First-principles data

1. clean (110) facet of W, tetrakis(dimethylamido)hafnium adsorbed on a full inhibitor layer of trimethoxy(propyl)silane (bound by Si(nPr)(OMe)3 → SiC5H13O2* + CH2O* + ½ H2; 2.0 per nm²), less one molecule per cell,, in-plane cell area 1.48 nm²: r2SCAN+rVV10 (remark: the reference layer relaxed to a lower form) nearest-neighbor distance from the molecule's N to surface W 2.31 Å, shortest distance from the molecule's Hf to an inhibitor's O 2.30 Å, height of the precursor's Hf relative to the undisturbed layer's topmost non-H atom -1.4 Å, net Bader charge of the adsorbed molecule -0.02 e
2. amorphous WO3 with 4.1 OH per nm² (a model of tungsten's native oxide), bis(tert-butylimido)bis(dimethylamido)molybdenum adsorbed, 1.46 nm² cell: r2SCAN+rVV10 (remark: one patch of a glass that a learned potential made) nearest-neighbor distance from the molecule's N to surface W 2.20 Å, nearest-neighbor distance from the molecule's Mo to surface O 2.30 Å, percentage elongation of the most stretched Mo-N bond of the adsorbate 13 %, net Bader charge of the adsorbed molecule 0.26 e